Relaxed structures from a DFT study of interstitial H near the interface of amorphous ZrO2 on amorphous Al2O3

They can include metastable forms and reference structures, such as a clean host or a free molecule. Learned potentials proposed many of the starting structures, and made any amorphous part.

A periodic cell (Al52HO158Zr40, net moment 1 μB), relaxed in r2SCAN:
251
Lattice="11 0 0 0 11 0 0 0 23.5601" pbc="T T T"
O 0.702 4.467 0.117
Zr 0.021 6.524 0.166
Al 3.228 7.087 0.172
O 6.967 7.187 0.448
Zr 1.079 9.431 0.412
O 2.305 0.119 0.526
Zr 4.616 2.201 0.461
O 9.593 3.042 0.514
O 3.718 5.372 0.567
Zr 8.112 1.726 0.839
O 10.135 8.299 1.01
Zr 4.482 9.927 1.112
Zr 8.019 8.748 1.156
O 1.678 7.505 1.267
O 8.566 10.874 1.413
O 4.357 7.734 1.469
O 7.403 4.949 1.577
O 0.84 1.906 1.666
O 6.297 9.752 1.804
Zr 5.349 5.778 1.912
O 4.336 1.013 2.012
O 4.975 3.624 1.999
O 10.264 5.816 2.102
Zr 10.983 3.779 2.166
O 0.739 9.803 2.38
O 6.944 1.606 2.586
O 3.292 9.835 2.746
Zr 2.058 0.571 2.776
O 1.619 4.267 3.064
Zr 10.543 8.012 3.056
O 8.512 9.004 3.2
Zr 2.922 7.896 3.31
Zr 8.322 5.381 3.35
O 3.913 6.122 3.405
O 6.641 6.729 3.364
Zr 7.399 10.769 3.457
Zr 5.172 2.376 3.615
O 9.482 3.582 3.567
O 1.21 7.013 3.939
O 3.279 1.579 4.119
O 9.039 0.731 4.237
O 6.915 3.941 4.208
O 9.374 6.944 4.438
O 0.961 0.731 4.469
O 6.037 9.567 4.498
Zr 2.627 4.965 4.607
O 4.378 3.893 4.715
Zr 7.441 7.944 4.914
Zr 8.342 2.527 5.022
O 10.91 8.956 4.975
O 6.462 1.458 5.16
O 3.404 8.364 5.208
Zr 10.39 10.813 5.532
O 1.77 3.384 5.65
O 7.489 5.996 5.739
O 8.472 9.637 5.699
Zr 2.325 1.407 5.98
Zr 5.819 4.748 5.986
Zr 10.912 7.147 6.064
O 1.596 5.906 6.184
Zr 4.757 9.45 6.177
O 4.143 0.421 6.302
O 10.035 1.982 6.294
O 10.178 5.175 6.307
O 4.161 5.908 6.478
O 7.688 3.469 6.716
O 6.481 8.316 6.7
O 1.298 10.857 6.782
O 4.839 3.26 7.202
Zr 0.718 4.127 7.228
Zr 5.756 1.432 7.426
O 1.094 8.09 7.465
O 7.784 0.814 7.646
Zr 8.477 5.265 7.555
Zr 7.804 9.7 7.61
O 9.929 10.468 7.6
Zr 2.878 6.904 7.684
O 9.366 7.324 7.68
O 1.573 2.329 7.928
O 5.814 10.377 7.944
O 6.417 5.299 7.997
O 3.75 8.754 8
Zr 9.552 1.622 8.256
O 9.992 3.749 8.447
Zr 0.752 9.874 8.461
O 1.534 5.458 8.564
O 3.987 1.025 8.9
Zr 5.082 4.229 9.031
O 6.179 2.434 9.221
O 4.084 6.072 9.438
O 0.011 0.756 9.533
O 8.409 9.309 9.523
O 8.584 5.596 9.597
Zr 4.317 10.07 9.556
Zr 2.249 1.784 9.79
O 3.204 3.653 9.818
O 2.195 10.436 9.842
Zr 9.475 7.459 9.918
O 8.929 2.179 10.141
O 0.065 8.727 10.059
O 5.798 8.512 10.17
O 2.289 7.424 10.319
Zr 2.108 5.35 10.511
O 0.798 3.723 10.648
Zr 9.596 4.064 10.627
O 5.848 10.973 10.697
Zr 5.628 1.912 11.11
O 5.6 4.068 11.077
O 10.661 6.085 11.101
Zr 4.487 7.286 11.085
Zr 7.291 9.626 11.208
Zr 10.183 0.857 11.464
O 3.718 1.583 11.47
O 3.693 9.136 11.476
O 8.464 7.861 11.618
Zr 1.574 8.972 11.574
O 1.287 1.444 11.768
O 8.219 0.351 11.954
O 8.25 4.477 12.169
O 3.263 5.932 12.221
O 6.177 6.583 12.225
O 10.171 2.728 12.297
Al 6.525 4.852 12.289
O 10.94 10.112 12.307
Al 0.877 3.18 12.367
Al 2.733 1.232 12.917
Al 10.78 6.307 12.875
O 6.467 2.114 12.951
O 1.144 7.479 13.039
Al 7.562 7.363 13.133
O 0.688 4.803 13.204
O 6.965 9.111 13.19
O 2.114 10.467 13.405
Al 8.109 1.345 13.53
O 2.234 2.927 13.523
O 9.117 6.336 13.709
Al 2.751 6.62 13.806
O 4.214 0.67 13.886
O 9.798 0.729 13.889
O 6.623 4.642 14.055
Al 8.411 4.562 14.135
Al 0.314 10.672 14.052
O 3.569 8.203 14.162
Al 5.621 1.542 14.418
Al 3.568 10.018 14.447
O 8.642 2.831 14.476
O 7.024 0.475 14.739
O 4.382 5.881 14.695
Al 1.533 4.113 14.809
O 6.778 7.324 14.928
Al 6.864 9.704 14.857
O 0.867 1.211 15.024
Al 10.222 2.124 15.084
O 1.94 5.86 15.246
Al 4.921 7.544 15.2
Al 5.405 4.628 15.311
O 10.835 9.648 15.417
O 10.845 3.832 15.481
O 5.193 9.51 15.47
O 5.227 2.837 15.563
O 8.242 9.173 15.831
O 8.434 5.207 15.974
O 3.026 10.746 15.991
Al 2.212 1.351 16.135
O 2.422 3.218 16.113
Al 8.216 7.299 16.085
O 9.993 7.075 16.394
O 9.659 1.216 16.509
Al 9.347 10.412 16.529
Al 10.249 5.176 16.601
Al 0.068 8.45 16.698
O 4.327 7.393 16.873
Al 2.263 6.27 16.982
O 5.855 4.868 17.075
Al 4.381 10.281 17.164
Al 5.494 2.42 17.322
O 5.245 0.755 17.408
O 1.648 7.942 17.366
Al 7.648 4.634 17.505
O 0.724 5.5 17.53
O 7.245 2.827 17.551
O 7.373 7.139 17.683
O 2.367 1.582 17.844
Al 8.516 1.636 17.75
O 10.334 9.668 17.83
O 8.032 10.956 17.807
Al 2.488 3.427 17.906
O 3.189 5.185 18.044
Al 5.632 7.608 18.015
O 9.587 4.337 18.099
O 5.579 9.342 18.223
O 3.045 10.098 18.491
O 4.338 3.135 18.563
Al 4.879 4.953 18.628
Al 2.164 8.661 18.911
Al 6.967 10.165 18.921
O 1.166 3.559 19.134
Al 0.126 5.064 19.211
Al 2.51 0.586 19.273
O 9.141 2.011 19.328
O 7.626 5.079 19.252
O 5.309 6.548 19.359
Al 8.047 6.903 19.449
Al 10.639 10.341 19.44
O 9.79 6.767 19.635
O 0.755 0.658 19.687
O 7.745 8.784 19.717
Al 8.812 3.79 19.771
O 0.693 8.985 19.851
O 1.156 6.216 20.154
O 3.065 7.896 20.188
O 6.71 0.378 20.259
O 2.689 1.924 20.445
Al 0.909 2.338 20.39
O 5.322 4.365 20.412
Al 3.945 3.143 20.546
Al 0.037 7.521 20.595
O 9.427 10.731 20.626
Al 8.274 1.233 20.728
O 10.264 4.173 20.735
O 7.827 2.99 21.046
Al 2.704 6.25 21.014
O 3.631 10.604 20.988
Al 5.734 5.998 21.151
O 7.279 6.886 21.156
O 2.97 4.46 21.34
Al 7.27 8.612 21.421
Al 5.37 0.23 21.49
O 5.046 2.13 21.541
Al 4.012 8.679 21.479
O 5.665 9.327 21.561
H 3.089 10.992 21.691
Al 6.355 3.377 21.834
O 4.347 6.875 21.929
O 0.407 2.363 22.104
O 0.052 8.018 22.286
Al 9.452 10.556 22.398
O 8.386 0.947 22.498
Al 10.309 3.818 22.569
O 6.368 4.988 22.552
O 1.952 6.31 22.655
O 8.352 9.206 22.653
O 9.375 5.464 22.948
Al 2.475 4.5 23.12
O 3.137 8.859 23.071
O 0.013 10.92 23.088
O 5.099 0.271 23.239
O 2.744 2.724 23.424
Al 1.214 1.497 23.507
O 6.541 2.63 23.49
Al 7.693 5.655 23.508

A periodic cell (Al52HO158Zr40, net moment 1 μB), relaxed in r2SCAN:
251
Lattice="11 0 0 0 11 0 0 0 23.5601" pbc="T T T"
O 0.697 4.479 0.066
Zr 0.006 6.498 0.207
Zr 1.052 9.425 0.21
Zr 4.584 2.262 0.435
O 9.606 3.034 0.487
O 3.827 5.356 0.487
O 6.994 7.209 0.515
Zr 8.053 1.783 0.79
O 9.928 8.134 1.035
Zr 4.492 9.964 1.03
Zr 7.992 8.852 1.092
O 1.396 7.612 1.41
O 4.344 7.717 1.432
O 8.498 10.92 1.357
O 0.923 1.838 1.542
O 7.438 4.939 1.593
O 6.239 9.75 1.814
O 4.141 1.016 1.916
Zr 5.372 5.745 1.941
O 4.963 3.624 2.034
Zr 10.963 3.717 2.131
O 10.221 5.66 2.061
O 0.603 10.049 2.058
O 6.833 1.577 2.51
O 3.094 9.831 2.48
Zr 2.007 0.601 2.803
O 1.65 4.167 2.964
Zr 10.821 8.15 2.955
O 8.465 9.006 3.131
Zr 2.933 7.894 3.232
Zr 8.344 5.333 3.393
O 3.916 6.067 3.367
O 6.687 6.687 3.366
Zr 7.392 10.796 3.427
Zr 5.16 2.366 3.642
O 9.516 3.544 3.606
O 1.239 6.823 3.985
O 3.318 1.54 4.152
O 6.971 3.927 4.227
O 9.024 0.691 4.26
O 9.472 6.967 4.301
O 0.967 0.751 4.472
Zr 2.62 4.901 4.519
O 6.109 9.622 4.51
O 4.408 3.899 4.743
O 0.08 9.04 4.828
Zr 7.531 7.953 4.87
O 6.481 1.47 5.134
Zr 8.356 2.5 5.089
O 3.435 8.5 5.051
O 1.727 3.349 5.604
Zr 10.397 10.797 5.567
O 7.587 5.992 5.705
O 8.613 9.511 5.748
Zr 0.161 7.109 5.772
Zr 2.356 1.4 6.022
Zr 5.853 4.793 6.01
O 1.757 5.828 6.195
Zr 4.798 9.428 6.175
O 4.193 0.408 6.334
O 10.08 1.944 6.302
O 10.253 5.383 6.447
O 4.285 6.008 6.526
O 6.49 8.284 6.634
O 7.792 3.504 6.745
O 1.329 10.843 6.78
O 4.93 3.247 7.196
Zr 0.754 4.124 7.24
O 1.057 8.024 7.394
Zr 5.798 1.369 7.464
O 7.819 0.76 7.58
Zr 8.498 5.335 7.604
O 9.977 10.431 7.623
Zr 2.911 6.867 7.745
Zr 7.88 9.518 7.67
O 1.665 2.344 7.917
O 8.943 7.52 7.931
O 6.451 5.3 8.006
O 3.714 8.755 7.96
O 5.862 10.308 7.982
Zr 9.547 1.592 8.265
O 10.041 3.729 8.442
Zr 0.787 9.814 8.449
O 1.565 5.427 8.582
O 4.012 0.996 8.922
Zr 5.121 4.197 9.036
O 6.205 2.39 9.247
O 4.126 6.043 9.45
O 0.057 0.766 9.524
O 8.618 5.566 9.64
Zr 4.332 10.04 9.553
O 8.48 9.51 9.655
Zr 2.258 1.758 9.811
O 3.243 3.635 9.808
O 2.211 10.41 9.846
Zr 9.436 7.495 9.979
O 8.946 2.164 10.135
O 0.089 8.701 10.055
O 5.825 8.498 10.161
O 2.322 7.407 10.274
Zr 2.145 5.323 10.525
Zr 9.629 4.052 10.635
O 0.84 3.702 10.668
O 5.79 10.958 10.762
Zr 5.618 1.906 11.142
O 5.628 4.059 11.079
O 10.667 6.077 11.115
Zr 4.519 7.27 11.092
Zr 7.279 9.673 11.253
Zr 10.185 0.835 11.457
O 3.697 1.614 11.49
O 3.702 9.104 11.483
O 8.418 7.878 11.648
Zr 1.582 8.948 11.577
O 1.283 1.422 11.793
O 8.202 0.394 11.986
O 8.271 4.465 12.184
O 3.266 5.93 12.221
O 6.18 6.568 12.241
O 10.178 2.71 12.292
Al 6.548 4.837 12.298
O 10.943 10.094 12.31
Al 0.883 3.162 12.39
Al 2.732 1.222 12.944
Al 10.784 6.289 12.884
O 6.458 2.137 12.974
O 1.154 7.461 13.037
O 0.685 4.785 13.227
Al 7.542 7.371 13.162
O 6.951 9.122 13.227
O 2.113 10.461 13.42
Al 8.115 1.368 13.55
O 2.232 2.912 13.557
O 9.116 6.343 13.715
Al 2.755 6.604 13.817
O 4.234 0.65 13.871
O 9.807 0.735 13.899
O 6.626 4.632 14.064
Al 8.416 4.571 14.146
Al 0.315 10.674 14.062
O 3.559 8.198 14.168
Al 5.613 1.548 14.429
O 8.655 2.841 14.49
Al 3.571 10.015 14.457
O 4.379 5.872 14.678
O 7.023 0.498 14.763
Al 1.531 4.093 14.845
O 6.764 7.311 14.935
Al 6.847 9.732 14.881
O 0.867 1.203 15.067
Al 10.233 2.128 15.099
Al 4.91 7.539 15.198
Al 5.401 4.625 15.312
O 1.947 5.84 15.263
O 10.816 9.65 15.416
O 10.84 3.839 15.508
O 5.179 9.507 15.482
O 5.209 2.831 15.586
O 8.223 9.186 15.844
O 8.422 5.224 15.971
O 3.033 10.77 15.991
Al 8.2 7.313 16.082
Al 2.178 1.331 16.23
O 2.388 3.188 16.171
O 9.972 7.091 16.391
O 9.667 1.233 16.523
Al 9.331 10.431 16.536
Al 10.236 5.199 16.607
Al 0.045 8.46 16.697
O 4.29 7.364 16.861
Al 2.258 6.272 16.996
O 5.835 4.899 17.068
Al 4.339 10.3 17.189
Al 5.487 2.412 17.346
O 1.621 7.946 17.355
O 5.274 0.738 17.468
Al 7.625 4.674 17.501
O 7.232 2.859 17.554
O 0.696 5.544 17.552
Al 8.513 1.676 17.742
O 7.344 7.163 17.668
O 8.013 0 17.791
O 10.325 9.689 17.831
O 2.426 1.545 17.944
Al 2.495 3.394 17.955
Al 5.599 7.619 17.992
O 9.549 4.384 18.098
O 3.159 5.181 18.081
O 5.529 9.341 18.213
O 2.997 10.082 18.461
O 4.356 3.156 18.581
Al 4.866 4.974 18.625
Al 2.109 8.675 18.893
Al 6.885 10.245 18.869
O 1.104 3.568 19.105
Al 0.096 5.086 19.217
O 7.584 5.133 19.247
O 9.133 2.063 19.321
O 5.282 6.579 19.347
Al 8.013 6.972 19.425
Al 10.631 10.368 19.436
Al 2.618 0.524 19.455
O 9.744 6.853 19.629
O 0.796 0.627 19.729
O 7.683 8.863 19.668
Al 8.77 3.845 19.756
O 0.656 8.996 19.87
O 6.65 0.437 20.234
O 1.09 6.235 20.22
O 3.019 7.917 20.174
Al 0.899 2.318 20.321
O 5.302 4.415 20.427
O 2.662 2.016 20.474
Al 3.917 3.212 20.571
Al 10.981 7.554 20.618
O 9.383 10.787 20.583
Al 8.214 1.284 20.686
O 10.194 4.278 20.716
O 3.637 10.665 20.898
O 7.781 3.035 21.017
Al 2.666 6.312 21.01
Al 5.747 6.059 21.116
O 7.265 6.973 21.132
O 2.945 4.548 21.327
Al 5.269 0.294 21.448
Al 7.231 8.7 21.366
Al 3.958 8.864 21.364
O 5.007 2.208 21.576
O 5.64 9.38 21.62
Al 6.326 3.453 21.819
O 4.368 6.949 21.89
O 0.33 2.42 22.009
O 0.057 8.057 22.326
Al 9.397 10.635 22.345
H 2.819 0.06 22.528
O 8.328 1.011 22.463
Al 10.27 3.868 22.515
O 6.391 5.068 22.528
O 8.326 9.268 22.609
O 2.003 6.393 22.731
O 9.358 5.485 22.937
O 3.146 8.862 23.044
O 10.948 10.951 23.034
Al 2.479 4.56 23.105
O 5.162 0.348 23.237
Al 1.187 1.595 23.346
O 2.365 0.194 23.4
O 2.728 2.801 23.378
O 6.516 2.738 23.488
Al 7.698 5.687 23.529
Al 3.503 7.074 23.531

A periodic cell (Al52HO158Zr40, charge -1), relaxed in r2SCAN:
251
Lattice="11 0 0 0 11 0 0 0 23.5601" pbc="T T T"
Zr 1.179 9.458 0.044
O 0.71 4.496 0.132
Al 3.332 7.115 0.077
Zr 0.03 6.548 0.197
Zr 4.6 2.227 0.42
O 9.61 3.072 0.515
O 3.74 5.387 0.547
O 7.106 7.24 0.488
O 2.316 0.131 0.563
Zr 8.101 1.804 0.837
Zr 4.491 9.97 1.04
O 10.077 8.249 1.067
Zr 8.052 8.884 1.072
O 1.684 7.609 1.218
O 8.532 10.944 1.445
O 4.394 7.726 1.452
O 7.428 4.966 1.597
O 0.858 1.926 1.691
O 6.309 9.769 1.772
Zr 5.336 5.764 1.919
O 4.383 1.05 1.987
O 4.972 3.652 2.012
O 10.197 5.793 2.103
Zr 0 3.778 2.169
O 6.969 1.647 2.633
O 0.809 9.774 2.569
O 3.384 9.87 2.725
Zr 2.02 0.506 2.766
O 1.616 4.326 3.067
Zr 10.687 8.144 3.066
O 8.511 8.959 3.136
Zr 2.941 7.943 3.21
Zr 8.319 5.348 3.386
O 3.927 6.144 3.399
O 6.669 6.704 3.373
Zr 7.406 10.775 3.419
Zr 5.143 2.369 3.594
O 9.482 3.574 3.579
O 1.239 7.037 3.892
O 3.272 1.551 4.103
O 9.03 0.716 4.248
O 6.94 3.951 4.227
O 9.393 6.966 4.401
O 0.94 0.779 4.498
O 6.06 9.583 4.474
Zr 2.635 5.019 4.606
O 4.38 3.905 4.703
Zr 7.462 7.947 4.885
Zr 8.321 2.507 5.027
O 10.912 8.965 5.036
O 3.412 8.402 5.139
O 6.433 1.481 5.189
Zr 10.398 10.838 5.55
O 1.794 3.412 5.649
O 7.504 5.996 5.737
O 8.486 9.628 5.692
Zr 2.326 1.423 5.96
Zr 5.808 4.758 5.982
Zr 10.867 7.148 6.075
Zr 4.752 9.451 6.135
O 1.569 5.931 6.175
O 4.137 0.42 6.296
O 10.021 1.988 6.299
O 10.158 5.164 6.296
O 4.139 5.922 6.453
O 7.682 3.466 6.726
O 6.479 8.32 6.671
O 1.303 10.877 6.801
O 4.835 3.27 7.198
Zr 0.713 4.13 7.213
Zr 5.748 1.432 7.409
O 1.083 8.091 7.476
O 7.78 0.815 7.635
Zr 8.467 5.252 7.554
Zr 7.794 9.701 7.592
O 9.925 10.476 7.611
Zr 2.859 6.912 7.685
O 9.369 7.317 7.676
O 1.56 2.345 7.927
O 5.81 10.378 7.935
O 6.403 5.311 7.987
O 3.743 8.755 7.974
Zr 9.545 1.623 8.263
O 9.989 3.75 8.45
Zr 0.751 9.877 8.461
O 1.523 5.457 8.556
O 3.975 1.024 8.893
Zr 5.079 4.227 9.031
O 6.17 2.432 9.219
O 4.079 6.075 9.43
O 0.013 0.764 9.539
O 8.395 9.296 9.507
Zr 4.311 10.068 9.536
O 8.579 5.596 9.594
Zr 2.24 1.787 9.785
O 3.202 3.659 9.801
O 2.193 10.436 9.842
Zr 9.473 7.458 9.918
O 8.92 2.178 10.141
O 0.057 8.73 10.068
O 5.791 8.51 10.159
O 2.286 7.427 10.308
Zr 2.107 5.349 10.503
O 0.808 3.719 10.649
Zr 9.599 4.063 10.625
O 5.836 10.97 10.691
Zr 5.626 1.91 11.113
O 5.596 4.068 11.075
O 10.663 6.079 11.097
Zr 4.481 7.288 11.082
Zr 7.284 9.627 11.198
Zr 10.187 0.856 11.472
O 3.711 1.61 11.465
O 3.69 9.137 11.467
O 8.463 7.862 11.612
Zr 1.57 8.969 11.583
O 1.289 1.444 11.774
O 8.218 0.348 11.949
O 8.248 4.475 12.156
O 3.259 5.922 12.208
O 6.179 6.583 12.213
O 10.173 2.735 12.285
Al 6.526 4.851 12.285
O 10.942 10.112 12.312
Al 0.882 3.179 12.374
Al 2.742 1.229 12.921
O 6.468 2.119 12.949
Al 10.787 6.294 12.874
O 1.146 7.468 13.035
Al 7.563 7.363 13.129
O 0.693 4.794 13.208
O 6.966 9.112 13.176
O 2.115 10.471 13.398
Al 8.111 1.352 13.525
O 2.226 2.908 13.548
O 9.122 6.33 13.693
O 4.242 0.65 13.845
Al 2.76 6.593 13.81
O 9.814 0.748 13.871
O 6.626 4.644 14.047
Al 8.413 4.566 14.136
O 3.563 8.192 14.139
Al 0.321 10.678 14.067
Al 5.62 1.539 14.421
Al 3.579 10.012 14.429
O 8.643 2.834 14.466
O 7.031 0.476 14.727
O 4.39 5.881 14.669
Al 1.534 4.074 14.845
Al 6.86 9.708 14.845
O 6.786 7.321 14.909
O 0.859 1.195 15.079
Al 10.222 2.125 15.093
O 1.957 5.816 15.25
Al 4.922 7.548 15.186
Al 5.412 4.636 15.308
O 5.19 9.496 15.437
O 10.82 9.637 15.401
O 10.832 3.832 15.479
O 5.215 2.846 15.551
O 8.234 9.18 15.822
O 8.428 5.213 15.963
O 3.033 10.749 15.955
Al 8.209 7.31 16.085
Al 2.189 1.307 16.233
O 2.382 3.17 16.174
O 9.983 7.079 16.391
O 9.636 1.226 16.503
Al 9.324 10.424 16.539
Al 10.234 5.177 16.607
Al 0.056 8.458 16.698
O 4.337 7.386 16.853
Al 2.24 6.226 16.992
O 5.858 4.897 17.059
Al 4.345 10.279 17.168
O 5.261 0.74 17.348
Al 5.485 2.408 17.314
O 1.631 7.9 17.323
O 7.23 2.833 17.521
Al 7.644 4.632 17.495
O 0.704 5.479 17.54
O 7.366 7.171 17.675
Al 8.502 1.653 17.75
O 10.335 9.705 17.816
O 8.015 10.973 17.797
O 2.491 1.519 17.936
Al 2.526 3.36 17.968
Al 5.624 7.63 18.002
O 9.556 4.33 18.083
O 3.188 5.163 18.06
O 5.57 9.357 18.21
O 2.977 10.042 18.388
O 4.398 3.152 18.579
Al 4.898 4.972 18.631
Al 2.132 8.628 18.871
Al 6.94 10.203 18.916
O 1.146 3.518 19.133
Al 0.136 5.031 19.223
O 7.599 5.097 19.233
O 9.112 2.048 19.323
O 5.31 6.579 19.351
Al 8.028 6.928 19.437
Al 10.687 10.351 19.446
Al 2.684 0.478 19.453
O 9.76 6.752 19.613
O 0.849 0.614 19.704
O 7.751 8.833 19.704
Al 8.798 3.827 19.772
O 0.635 8.909 19.768
O 1.15 6.204 20.158
O 3.049 7.916 20.17
O 6.717 0.421 20.251
Al 0.977 2.274 20.389
O 5.326 4.423 20.44
O 2.732 1.981 20.472
Al 3.96 3.196 20.584
Al 0.003 7.492 20.574
O 9.479 10.812 20.63
Al 8.257 1.279 20.726
O 10.243 4.221 20.732
O 3.814 10.639 20.702
Al 2.71 6.3 21.013
O 7.823 3.041 21.059
O 7.281 6.938 21.146
Al 5.725 6.067 21.163
O 2.968 4.506 21.349
Al 5.306 0.277 21.435
Al 7.28 8.67 21.408
Al 3.976 8.899 21.361
O 5.063 2.209 21.585
O 5.695 9.348 21.648
Al 6.362 3.453 21.854
O 4.332 6.913 21.921
H 1.514 9.988 21.865
O 0.406 2.372 22.092
O 10.985 7.99 22.271
Al 9.484 10.668 22.391
O 8.367 1.011 22.505
Al 10.325 3.842 22.551
O 6.384 5.066 22.577
O 8.395 9.295 22.616
O 1.957 6.358 22.66
O 9.398 5.477 22.945
Al 2.473 4.533 23.116
O 3.267 8.898 23.062
O 5.121 0.336 23.215
O 10.896 0.029 23.333
O 2.725 2.759 23.437
Al 1.209 1.493 23.513
O 6.545 2.719 23.525
Al 7.736 5.684 23.529
